1. HfPtS4 (P2/m): rev-vdW-DF2 m_e* 0.42 m0